First-principles data

compound	system	method	remark	average energy of the third-lowest majority-spin Ti-d-derived state in the conduction band, referenced to the valence band maximum [eV]	bottom of the third-lowest majority-spin Ti d level in the conduction band (above the valence band edge) [eV]	top of the third-lowest majority-spin Ti d level in the conduction band (above the valence band edge) [eV]	filling of the third-lowest majority-spin Ti d level in the conduction band [%]	share on Ti of the third-lowest majority-spin Ti d level in the conduction band [%]
Ti-doped Zn2SnO4 (P4122), 12.5% Ti_Zn, 3.1×10²¹ cm⁻³	neutral impurity under periodic boundary conditions, site surrounded by 6 O, cell held at the undoped r2SCAN lattice, without spin-orbit coupling	LAK on r²SCAN geometries	not checked against measurements; dopant states pin the Fermi level, so the carrier count is an estimate; the valence band edge is ill-defined	4.30	3.95	4.60	1	78